Computed values

LAK on r2SCAN geometries gives an H atom (neighbours Zn at 1.57 Å (which has 3 O), In at 2.25 Å (6 O); nearest O at 2.48 and 2.67 Å) at an O vacancy holding one H (charge +1; as H on metal; the missing O was bonded to 1 In, 1 Ga and 2 Zn; nearest metals Ga at 2.0 Å, Zn at 2.2 Å, Zn at 2.4 Å, In at 3.0 Å and Ga at 3.1 Å) in non-crystalline InGaZnO<sub>4</sub> (remark: such values missed their lab check, which had only other elements; a learned potential made the glass) a C_Q (e²qQ/h) of ²H of 0.074 MHz and an asymmetry η<sub>Q</sub> of the quadrupole coupling tensor of 0.10.

r2SCAN+rVV10 gives an M-phase (P21/c) HfO<sub>2</sub> (-101) film with 8 layers of metal ions and vacuum on both sides (1 NH<sub>3</sub> adsorbed on each surface per 35 Å² cell) (remark: not checked against measurements; sensitive to the arrangement of H; the k-mesh can miss a band edge) an E<sub>EA</sub> from the bulk CB edge on the high-vacuum-level side of the film of 1.84 eV and a χ (bulk CBM, lower-E<sub>vac</sub> side) of 1.05 eV.

PBEsol + Boltzmann transport gives fcc lead (remark: the lattice has imaginary phonons at 295 K in one or more functionals) an electron mean free path at 295 K, ρλ/ρ<sub>ph</sub> of 7.22 nm and a current-weighted electron mean free path at 295 K of 8.00 nm.

rev-vdW-DF2//r2SCAN+rVV10 gives initially bare RuAl(110), after adsorbing 4.0 N per nm² (1.00 nm² cell) (remark: r2SCAN+rVV10 missed its lab check on level shifts; r2SCAN+rVV10's magnetism here may be an artefact) a WF of 5.37 eV and a work function change relative to the unmodified surface of 0.44 eV.

r2SCAN ΔSCF on r2SCAN+rVV10 geometries gives a Ga atom (bonded to 3 C, and to N of the surface) of intact adsorbed GaMe3 on AlN(0001) with 0.75 ML NH<sub>2</sub> and 0.25 ML NH<sub>3</sub> together capping every top Al atom (adsorbed at an areal density of 1.00/nm²) (remark: its lab check passed, but had no case like this; the slab has an unscreened polarization field; the slab's own field lowers the top's lines by roughly 0.55 eV against the substrate's; its calibration, in a metal, may not carry over) a Ga 2p3/2 BE (vs. E<sub>vac</sub> of the adsorbate-free surface, one-point calibration to experiment) of 1120.43 eV.

transition-state theory on rev-vdW-DF2//r2SCAN+rVV10 predicts that the reaction HfCl4 → HfCl3* + Cl* at a full inhibitor layer of aniline (bound by aniline → C6H6N* + H*; 1.4 per nm²) on SiO<sub>2</sub> (amorphous, dried, strained exposed Si, 1.4 free OH/nm²) (1.45 nm² supercell, gas pressure 10 Pa) (remark: not checked against measurements; an unconfirmed saddle; one patch of a glass that a learned potential made; the slab has a lower form; with estimated vibrations) has a log10[k(250 °C)/s⁻¹] for the adsorbed precursor state reacting of 1.7.

HSE06 predicts that Cr on C's site in 3C-SiC [F-43m] (remark: less sure for a partly filled d or f shell; a charge may not be stable; this method missed its lab check) has a (3+/2+) charge transition level above the VBM of 0.26 eV and a (3+/2+) charge transition level below the CBM of 1.96 eV.

DD-PBE0 on HSE06 geometries gives carbon on the silicon site in β-silicon nitride [P6<sub>3</sub>/m] (charge -3, spin 1/2, about C1 symmetry, nucleus: Si with 4 N at 1.72 to 1.74 Å, 2.51 Å from the atom with the most spin) (remark: this charge is never the stable one) a Voronoi spin population of the atom of 0.007 electrons.

RPBE//r2SCAN+rVV10 gives the reaction Zn (adatom) + Ga (top layer) → Zn (top layer) + Ga (adatom) (an adatom's exchange into the top layer) on adsorbate-free GaSb(110) (A = 1.58 nm² per surface cell) (remark: not checked against measurements) a net energy change on reaction, ΔE of 0.19 eV.

HSE06 on r2SCAN geometries predicts that an O atom (bonded to 4 In at 2.13 to 2.55 Å) in a-InGaZnO (In:Ga:Zn = 5:1:6) (defect-free quenched configuration #3) (remark: such values missed their lab check; a learned potential made the glass) has a ¹⁷O C_Q of 2.92 MHz.

r2SCAN + Boltzmann transport with a constant mean free path predicts that Bi2 Pd2 Sr1 [P4/nmm] (relaxed using the r2SCAN functional) (remark: not checked against measurements; without dispersion, so weakly bound layers or chains may lie too far apart) has a three-axis average of the transverse orbital MR at a field-mean free path product of 100 T nm of 3.4 %, a three-axis average of the transverse orbital MR at a field-mean free path product of 1000 T nm of 75 %, a longitudinal orbital magnetoresistance Δρ/ρ at Bℓ = 100 T nm, averaged over three axes of 1.3 % and a longitudinal orbital magnetoresistance Δρ/ρ at Bℓ = 1000 T nm, averaged over three axes of 16 %.

ωB97X-D3(BJ) gives gaseous MoCl(OMe)⁺ (quartet, cation of: chloro(methoxo)molybdenum) a Hirshfeld charge of the molybdenum atom of 0.94 e, a Hirshfeld charge of the chlorine atom of -0.05 e, a q<sub>Hirshfeld</sub>(OMe) of 0.11 e, an unpaired spin population on molybdenum from Hirshfeld analysis of 2.92, an unpaired spin population on chlorine from Hirshfeld analysis of 0.07 and a Hirshfeld spin population on the methoxy ligand of 0.01.

CCSD(T)//PBE0-D3(BJ) predicts that the gas-phase reaction Si(NMe2)3(OSiMe3) → Si(NMe2)3 + OSiMe3 (remark: not checked against measurements) has a bond-breaking enthalpy at 298 K of 595.0 kJ/mol.

rev-vdW-DF2 predicts that the Cl_W defect 3.1 Å below the W(100) surface has a height h of Cl above the top atoms of the bare surface of -3.58 Å, a Cl displacement from the ideal lattice site of 0.51 Å, a closest chlorine–tungsten contact distance of 2.48 Å, a Cl Bader charge of -0.73 e and a maximal displacement magnitude among host atoms of 0.08 Å.

B2GP-PLYP-D3(BJ)//ωB97X-D3(BJ) gives the electron-induced heterolytic dissociation Sn(SiCl<sub>3</sub>)Cl<sub>3</sub> → SnCl<sub>3</sub>⁻ + SiCl<sub>3</sub>⁺ in the gas phase (remark: not checked against measurements) a thermochemical threshold at 0 K of 6.36 eV.

r2SCAN+rVV10 on rescaled rev-vdW-DF2 geometries predicts that inward migration of fluorine at the Al/Sc-terminated (111) surface of Al<sub>3</sub>Sc (fluorine at 1.1 atoms per nm², moving from its lowest energy minimum at depths up to 2.15 Å to its lowest at depths of 2.15 to 4.3 Å) (remark: not checked against measurements) has an overall energy barrier without zero-point correction of 0.38 eV.

r²SCAN predicts that an interstitial zinc atom in ordered Hf<sub>0.5</sub>Zr<sub>0.5</sub>O<sub>2</sub> [P2<sub>1</sub>] (ordered alloy) (remark: this charge state isn't settled) has a nearest-neighbour Zn–O distance, charge state -1 of 1.99 Å and a nearest-neighbour Zn–O distance, charge state -2 of 1.99 Å.

rev-vdW-DF2 gives ZrP2 [Pnma] (remark: not checked against measurements) a formation energy (from solid Zr and black phosphorus) of -1.05 eV atom⁻¹.

r²SCAN predicts that C interstitial at the interstitial-type Frank partial dislocation in silicon [Fd-3m] (Burgers vector 1/3⟨111⟩, line along ⟨110⟩, fault plane (111), core structure: 5/7 ring, with every atom fourfold, one defect per 15.4 Å of line) (remark: this method missed its lab check) has a defect–dislocation binding energy for q = 0, positive for attraction of 2.61 eV.

RPBE on r2SCAN geometries predicts that an interstitial cobalt atom in dimolybdenum nitride [I4<sub>1</sub>/amd] (remark: not checked against measurements; the host's order may not be its lowest; the perfect host can distort, which makes this less sure; the ideal crystal is unstable in this method; a lower, rearranged form of the interstitial may be missing) has an impurity formation energy of Co with μ_Co = E<sub>bulk</sub>(Co) of 2.48 eV.

PBE0-D3(BJ)/SMD//B3LYP-D4 gives the aqueous cleavage of the Si-O bond of Si(OH)2F-OH by HF2⁻ (3 further explicit waters, etchant at 1 mol/L, associative path) (remark: this method missed its lab check) a G(product complex) − G(separated reactants) at 25 °C of -9.7 kJ/mol.

r²SCAN predicts that slip on (013) with slip vector [100] in tungsten disilicide [I4/mmm] (d = 2.00 Å between the atomic planes on either side of the cut) has a modulus of the Burgers vector for this slip of 3.211 Å.

PBEsol predicts that diffusion of Fe along the fcc Cu Σ5 (210)[001] symmetric tilt GB (remark: the same calculation in r2SCAN missed its lab check; may depend on the cell's width) has a Fe–V pair migration energy along [001] (Cu sites) of 0.42 eV, a Fe–V pair migration energy along [1-20] (Cu sites) of 0.43 eV and a migration energy of the Fe interstitial or interstitialcy along [1-20] of 1.00 eV.

ωB97M(2)//PBE0-D3(BJ) predicts that the gas-phase reaction cyclo[C(CH3)CH2CH2CH2CH2CH] → cyclo[C(CH3)CHCH2CH2CHCH] + H2 (remark: not checked against measurements) has an enthalpy of reaction at 298 K of 119.8 kJ/mol.